DFT results

Within hybrid DFT (HSE06), B on Si's site next to O on C's site in 3C-SiC in F-43m is found to have a binding energy of the complex (p-type limit, E_F = E_v, isolated defects minus complex) of 2.08 eV, a binding energy of the complex (E_F = E_v + E_g/2, isolated defects minus complex) of 2.48 eV, a binding energy of the complex (n-type limit, E_F = E_c, isolated defects minus complex) of 2.12 eV and a binding energy of the complex (neutral defects, isolated defects minus complex) of 3.95 eV. Within r2SCAN+rVV10, the (10-11) surface of Ge3La8Se5 in R-3m, no. 166 (top layer GeSe (out of GeSe3), then 4 La) is found to have a work function of 4.38 eV. A neutral Sb vacancy in tantalum antimonide Ta3Sb in Pm-3n, no. 223 (Sb-rich limit) was studied in DFT (r2SCAN) (remark: ends as Ta on Sb's site beside a vacancy of Ta), where its unrelaxed formation energy E_f equals 5.29 eV and its ΔM_tot equals 0.0 Bohr magnetons. A Mg vacancy in magnesium zinc selenide MgZnSe2 in P3m1, no. 156 was studied in r2SCAN+rVV10 with HSE06 band edges, where its ZPL of the conduction-band-to-defect transition (initial charge state -1) equals 1.22 eV, its Franck–Condon shift for electron capture at charge -1 equals 0.37 eV, its average phonon energy ⟨ħω⟩ for electron trapping at a defect of charge -1 equals 27 meV, its lower bound on the Huang–Rhys factor S for electron capture in charge state -1 equals 13.8, its classical activation energy for non-radiative electron capture by a centre of charge -1 equals 0.47 eV and its luminescence band maximum for radiative capture of an electron by the defect with charge -1 equals 0.84 eV. Within r2SCAN with HSE06 band edges, S on F's site in LiAsF6 in R-3 (in the growth that favours it most) (remark: further charges may be stable) is found to have a ΔE_f(q = +3) with the Fermi energy at the VBM of -6.44 eV, a ΔE_f(q = +2) with the Fermi energy at the VBM of -3.93 eV, a ΔE_f(q = +1) with the Fermi energy at the VBM of -1.07 eV, a ΔE_f(q = 0) with the Fermi energy at the VBM of 2.62 eV and a ΔE_f(q = -1) with the Fermi energy at the VBM of 8.69 eV. The (110) surface of GaAlS3 in Cc (ending in S over Ga and, on the other side, ending in S over S and Al) was studied in DFT (r2SCAN), where its surface energy γ̄ (mean of top and bottom surfaces) equals 0.56 J/m^2 and its mean direction-averaged surface stress (tensile positive) equals 0.2 N/m. An Y-on-La substitution in hexagonal La2O3 in P-3m1, no. 164 was studied in hybrid DFT (HSE06) (remark: a level of Y_La(-1) may be missing), where its (0/−1) CTL above the VBM equals 5.12 eV and its (0/−1) CTL below the CBM equals 0.19 eV. Within hybrid DFT (HSE06), the (001) surface of C13H11CdCl2NO5 in P21, no. 4 (top layer H, then H and CN, from the bulk band edges) is found to have an ionization potential (IP) of 7.02 eV. Within r2SCAN with HSE06 band edges, the N self-interstitial in orthorhombic GeN2Zn (in equilibrium with the host's decomposition products) is found to have a defect formation energy with E_F halfway between the VBM and CBM of 5.15 eV. In vacancy in InGa3N4 in P3m1 was studied in r2SCAN with HSE06 band edges (remark: further charges may be stable), where its (+2/+1) CTL above the VBM equals 0.48 eV, its (+2/+1) CTL below the CBM equals 1.38 eV, its (+1/0) CTL above the VBM equals 1.44 eV and its (+1/0) CTL below the CBM equals 0.42 eV. A Se vacancy in sodium dysprosium selenide NaDySe2 in R-3m, no. 166 was studied in DD-RSH-CAM (remark: further charges may be stable; 4f levels left out), where its (+2/+1) CTL above the VBM equals 2.04 eV, its (+2/+1) CTL below the CBM equals 1.06 eV, its (+1/0) CTL above the VBM equals 2.71 eV and its (+1/0) CTL below the CBM equals 0.39 eV. The (001) surface of calcium copper oxide Ca2CuO3 in Immm, no. 71 (top layer O, then Ca, from the bulk band edges) was studied in hybrid DFT (HSE06), where its ionization potential (IP) equals 4.48 eV.